DFT results

MoW3Ge2Si6 in C2/m / SevenNet-0 (machine-learned potential) / ΔH_f: -0.35 eV atom⁻¹
ScNbCo2 in P4/mmm / PBEsol / ΔH_f: -0.22 eV atom⁻¹
Nb2MnS6 in C2/m / HSE06 (remark: not the ground state; doubtful: it includes the strain energy of another functional's geometry) / ΔH_f: -0.94 eV atom⁻¹
NiRhYB2C in I-4m2 / PBEsol / ΔH_f: -0.64 eV atom⁻¹
CaSr2 in I4/mmm / BEEF-vdW (remark: doubtful: it includes the strain energy of another functional's geometry) / ΔH_f: 0.01 eV atom⁻¹
Sr2Pb in Pnma / r2SCAN (remark: doubtful: it includes the strain energy of another functional's geometry) / ΔH_f: -0.72 eV atom⁻¹
InCsF3 in R-3 / PBEsol / ΔH_f: -2.48 eV atom⁻¹
dibismuth tetroxide in C2/c / vdW-DF2 (remark: doubtful: it includes the strain energy of another functional's geometry) / ΔH_f: -1.14 eV atom⁻¹
AgAuYCa in F-43m / r²SCAN-L (remark: doubtful: it includes the strain energy of another functional's geometry) / ΔH_f: -0.54 eV atom⁻¹
PdIn2 in I4/mcm / HSE06 (remark: doubtful: it includes the strain energy of another functional's geometry) / ΔH_f: -0.53 eV atom⁻¹
Si7C2Ge5 in C2 / SCAN+rVV10 (remark: doubtful: it includes the strain energy of another functional's geometry) / ΔH_f: 0.09 eV atom⁻¹
Zn2BeMgTe4 in P3m1 / r²SCAN+SOC (remark: doubtful: it includes the strain energy of another functional's geometry) / ΔH_f: -0.60 eV atom⁻¹
Ba2Cu2Cd2S5 in C2/m / PBEsol / ΔH_f: -1.09 eV atom⁻¹
InSc3Li4Te8 in C2/m / r2SCAN / ΔH_f: -1.18 eV atom⁻¹
AuHS in Aem2, 2D form, 1L / rVV10 / ΔH_f: -0.09 eV atom⁻¹
WTi5 in Cmmm / WC / ΔH_f: 0.02 eV atom⁻¹
Ti2La3N6 in I4/mmm / LDA (remark: doubtful: it includes the strain energy of another functional's geometry) / ΔH_f: -1.77 eV atom⁻¹
Al5Ir4Ti in P4/mmm / r²SCAN+SOC (remark: doubtful: it includes the strain energy of another functional's geometry) / ΔH_f: -0.90 eV atom⁻¹
HfBa6O8 in Fm-3m / r2SCAN / ΔH_f: -3.06 eV atom⁻¹
In3NAsSb in Cm / PET-OMat-S (machine-learned potential) / ΔH_f: 0.03 eV atom⁻¹
Cu3Ba2Se2O2 in I4/mmm / MACE-MPA-0 (machine-learned potential) / ΔH_f: -1.30 eV atom⁻¹
GaIn2P2Sb in Imm2 / HSE06 / ΔH_f: -0.31 eV atom⁻¹
ZrSi2O6 in C2/c / PBEsol / ΔH_f: -3.04 eV atom⁻¹
CrNiP in Pnma / PBEsol (remark: not the ground state) / ΔH_f: -0.58 eV atom⁻¹
Cd2Zn4S2TeSe3 in C2 / optPBE-vdW (remark: doubtful: it includes the strain energy of another functional's geometry) / ΔH_f: -0.53 eV atom⁻¹
In3PtPrMg in Pmma / MACE-MPA-0 (machine-learned potential) / ΔH_f: -0.58 eV atom⁻¹
Ag2BrCl3 in Pm, sheet, 1 layer / HSE06+D3(BJ) (remark: doubtful: it includes the strain energy of another functional's geometry) / ΔH_f: -0.22 eV atom⁻¹
SnBe2SiSb4 in I-4 / PBEsol / ΔH_f: 0.08 eV atom⁻¹
AlY in Cmcm / HSE06 (remark: doubtful: it includes the strain energy of another functional's geometry) / ΔH_f: -0.49 eV atom⁻¹
MgZnW2N4 in Imm2 / PBEsol / ΔH_f: -0.76 eV atom⁻¹
NbHfCN in P4mm / r²SCAN+D3(BJ)-ATM / ΔH_f: -1.26 eV atom⁻¹
SnRh2Y in I4/mmm / PBEsol / ΔH_f: -0.80 eV atom⁻¹